According to r2SCAN meta-GGA, Ag2Ti2SiGe(100) surface in Pmn21 (7.6 Å slab) has a work function of 4.26 eV.
At the HSE06@PBE level, a (0001) film of Si3N4 (about 7 Å thick) shows a theoretical smallest direct gap of 3.337 eV.
At the DFT-LDA level, YLuCl6 in C2 (remark: doubtful: it includes the strain energy of another functional's geometry) shows an energy of mixing from YCl3 and LuCl3 in the C2/m structure of 0.117 meV/atom.
At the DFT (PBE) level, Cd3Zn2S5(010) surface in Cm (4.0 Å slab) shows a surface energy of 0.28 J/m².
According to DFT (PBE), Cu4TiS4(001) surface in I-42m (10.7 Å slab) has an electron affinity of 4.66 eV.
According to PET-OMAD-S (machine-learned potential), rutile-type tungsten dioxide(100) surface (15.0 Å slab) has a surface energy of 1.65 J/m².
According to rev-vdW-DF2, a free-standing 2D crystal of Janus PtSSe (number of layers: 1) (remark: doubtful) has an ionization energy of 6.53 eV.
In the lab, BiCuSeO (P4/nmm) shows a band gap of 0.8 eV (ZrSiCuAs type, approximate). At the HSEsol level, BiCuSeO in P4/nmm shows a theoretical band gap of 1.02 eV.